DFT results

Formula	System	Theory	Remark	Result
α-cristobalite SiO2(101) with 4.9 single silanols per nm²	Hf atom (in C12H15HfO; bonded to O and 10 C, and to O of the surface) of the adsorbed product of the step O-Hf(MeCp)2(OMe)* + H2O + H2O → O-Hf(MeCp)2(OH)* + MeOH + H2O (earlier: Hf(MeCp)2Me(OMe) binds at O-H and loses Me as CH4), coverage 0.61 per nm²	r2SCAN+rVV10	the product may have lower forms	Hf-O bond distance 2.04 Å; shortest Hf–C bond length 2.49 Å; longest Hf-C bond distance 2.57 Å; distance from adsorbate Hf to the bonded surface O atom 1.98 Å; Δz above the uppermost heavy atom of the adsorbate-free surface 2.0 Å
hydroxylated monoclinic HfO2(-111), with 2.3 terminal OH and 2.3 bridging OH per nm²	Hf atom (in ClHHfO; bonded to O and Cl, and to 2 O of the surface) of the adsorbed product of the step (O)2HfCl2* + H2O → (O)2HfCl(OH)* + HCl (earlier: HfCl4 binds at O-H and loses Cl as HCl, then the grafted group loses Cl as HCl to another O-H), coverage 0.76 per nm²	r2SCAN+rVV10	the product may have lower forms	Hf-O bond distance 2.02 Å; Hf-Cl bond distance 2.36 Å; shortest Hf–O bond length to the surface 1.88 Å; length of the longest bond from hafnium to surface oxygen 1.91 Å; Δz above the uppermost heavy atom of the adsorbate-free surface 0.8 Å